Simulation summary

Calculations on monoclinic Cd1 Cu1 Ga1 S3 (space group Cm) (temp. 300 K) with DFT (r2SCAN) yield a frequency ω at which the normalized cumulative κ_L of 100 nm grains reaches 50% of 48 cm-1 and a frequency ω at which the normalized cumulative κ_L of 100 nm grains reaches 90% of 111 cm-1.